DFT results

Si(001)–HfO2 interface, O vacancy with added H (charge +1; 1.7 Å into the amorphous HfO2 from the interface; nearest its centre are H at 0.0 Å, O at 1.0 Å and O at 2.2 Å) in a stack; PBEsol on HSE06 geometries (remark: atoms' shifts narrowly missed their lab check; one small model of the interface; atoms move off their sites; the passivant doesn't stay bonded at the defect); defect-induced initial-state Hf 4f binding-energy shift for one atom 2.9 Å from the defect center (lower-valued of 2 site types at that distance): -0.02 eV; defect-induced Hf 4f core-level binding energy shift (initial-state approximation, single atom at 2.9 Å from the defect centre, higher-valued of 2 groups there): 0.29 eV; defect-induced initial-state O 1s CLS of a single atom at 2.9 Å from the centre of the defect: 0.41 eV; defect-induced initial-state O 1s CLS of a single atom at 3.3 Å from the centre of the defect: 0.02 eV; defect-induced initial-state O 1s CLS of a single atom at 3.4 Å from the centre of the defect: 0.26 eV; defect-induced initial-state Si 2p CLS of a single atom at 3.4 Å from the centre of the defect: -0.20 eV
a-In–Ga–Zn–O with cation ratio In:Ga:Zn = 1:2:1, H atom (of a hydroxyl; nearest O at 1.017 and 1.51 Å; its O has Ga at 1.85 Å (which has 4 O), Zn at 2.10 Å (4 O), Zn at 2.23 Å (3 O)) at interstitial H (charge -1; as a hydroxyl; nearest metals Ga at 2.2 Å, Zn at 2.4 Å, Zn at 2.5 Å, Ga at 2.5 Å and Zn at 2.6 Å); LAK on r2SCAN geometries (remark: such values missed their lab check, which had only other elements; a learned potential made the glass; metals trap two of the electrons, and in HSE06 such forms are almost never as stable as charge +1; includes a lasting rearrangement of the glass); C_Q (e²qQ/h) of ²H: 0.146 MHz; η (EFG): 0.13
Cd-substituted AlSb (F-43m, Al-site dopant fraction 6.25%, dopant concentration 1.1×10²¹ cm⁻³), ordered doping with neutral centers, lattice parameters constrained to undoped r2SCAN+rVV10 values, excluding spin-orbit coupling; LAK on r2SCAN geometries (remark: the same calculation in HSE06 missed its lab check); calculated host band gap change from the same number of free holes alone (jellium countercharge, no dopant atoms): 0.028 eV; conductivity effective mass of the undoped host with an equal hole concentration in jellium: 0.449 m0; unscreened plasmon energy of the undoped host at matched hole density in a homogeneous neutralizing background: 1.81 eV
monoclinic HfO2(001) after amination, with 3.8 bridging NH2 and 3.8 bridging OH per nm², etch step *Hf + *OH + HF(g) + NH3(g) → *Hf-F + H2O(g) + NH3(g) (HF turning OH into H2O, with NH3 as the proton's relay), in-plane supercell area: 1.06 nm2; RPBE//r2SCAN+rVV10 (remark: not checked against measurements; other bonds change too; the barrier may be largely the molecule's release from another site; the path doesn't form the gaseous product; the surface is metastable, as it has a lower form); E_TS − E_products(ads): 0.64 eV
BN (F-43m), B_N, charge +1, spin 1/2, about Cs symmetry, nucleus: B with 4 N at 1.55 to 1.57 Å, 4.0 Å from the atom with the most spin, mean of 2 alike; r2SCAN on HSE06 geometries (remark: the ground state is unsure; in a test radical the isotropic part was over 25% off the all-electron value); isotropic ¹¹B hyperfine coupling constant: 7.12 MHz; ¹¹B anisotropic hyperfine constant b (A∥ = a + 2b): 1.85 MHz
silicon (100)-(2×1) with a single fluorine on each dimer atom, etch step (*Si)2(*SiF)SiF + F(g) → (*Si)2SiF2 + *SiF• (F• breaking the Si-Si dimer bond; biaxially strained by +2%), in-plane supercell area: 1.23 nm2; r2SCAN+rVV10 (remark: this method missed its lab check on barriers; no saddle was found; semilocal DFT tends to lower or remove radicals' barriers); activation barrier from the start of the path: 0.00 eV
Sn-O acid hydrolysis TS with H3O⁺ in water, Sn(OH)3-OSn(OH)3 cluster model of SnO2, 4 further explicit waters, etchant at 1 mol/L, hydrolysis; at this point: Sn-O breaks and 2 H transfers; ωB97M-V/SMD//B3LYP-D4; WBI(Sn–O_leaving): 0.18; q_IAO(central Sn): 1.97 e; charge of the departing O atom in the intrinsic atomic orbital basis: -0.74 e
substitutional Cl at the O site in amorphous In2O3, O site, originally CN = 4 with r(O–In) = 2.05, 2.11, 2.20, 2.23 Å; HSE (remark: a learned potential made the glass; not checked against measurements; one site in one model); Fermi level, counted upwards from the conduction band minimum, at which the ion takes two electrons and parts into a neutral O vacancy and a distant ion (charge +1): 0.64 eV
HfN (Fm-3m), Cl_i diffusion, at the energy minimum Cl displaces one N atom and sits on its lattice site; r2SCAN+rVV10 on rescaled r2SCAN geometries (remark: not checked against measurements; the small cell strains the interstitial, raising its energy; the small cell strains the saddle, raising its energy); migration barrier for 3D diffusion without ZPE correction: 2.07 eV; energy barrier to diffusion in 3D with zero-point vibrational energy from r2SCAN: 2.06 eV
SiOCN glass (H atomic fraction 11%, model stoichiometry Si40O40N18C10H14), reaction Si-O + HCl → Si-Cl + H-O of one molecule with one Si-O bond, at a representative 1.66 Å Si–O bond, attacked Si coordinated by 2 O, 1 N and 1 C, leaving O by 2 Si, Si–O–Si angle 120°; PBE0-D3(BJ) on r2SCAN+rVV10 geometries (remark: the same calculation in r2SCAN+rVV10 missed its lab check on reaction energies; the glass is a bond-switching model); reaction energy relative to the gas-phase molecule and the pristine glass (negative = exothermic): 1.96 eV
quartz (SiO2) (P3221), (F_i–S_O) defect complex, most stable configuration of each charge state; HSE (remark: the supercell may bias an open shell's anisotropy; not checked against measurements); thermodynamic transition level ε(+1/0) relative to the valence band maximum at a hydrostatic volumetric strain of -1.5%: 2.245 eV; thermodynamic transition level ε(+1/0) relative to the valence band maximum at a hydrostatic volumetric strain of +1.5%: 2.138 eV; CTL (+1/0) referenced to the valence band edge, -2% in-plane biaxial strain on (001): 2.382 eV; CTL (+1/0) referenced to the valence band edge, +2% in-plane biaxial strain on (001): 1.996 eV; thermodynamic transition level (+1/0) relative to the valence band maximum, uniaxial stress along [100] giving -1% strain, energetically preferred orientation: 2.217 eV; thermodynamic transition level (+1/0) relative to the valence band maximum, uniaxial stress along [100] giving +1% strain, energetically preferred orientation: 2.123 eV
product complex of the gas-phase protolysis Cu(iPr-amd) + CH3CH(CH3)OH → Cu(CH3CH(CH3)O) + HiPr-amd, singlet; HiPr-amd: N,N'-diisopropylacetamidine, iPr-amd: N,N'-diisopropylacetamidinate; ωB97M-V//ωB97X-D3(BJ) (remark: not checked against measurements); enthalpy relative to the separated reactants at 298 K: -144.3 kJ/mol